Q: What does DFT (PBEsol) give for trigonal Al₆AsP₅ (#156) (at 2 GPa)?
A: The hole effective mass (harmonic mean over directions) is 0.387 mₑ.